{"formula": "monoclinic HfO2", "sg": "No. 14", "case": "Al(Hf)-N(O) pair, defect charge +3, O site with CN = 3, C1 point symmetry", "xc": "r2SCAN meta-GGA", "bond length N-O (the shortest at the defect) [Å]": 1.305, "mean distance from Al to 3 O neighbours (for the defect's Al) [Å]": 1.843, "net spin moment [μB]": 1}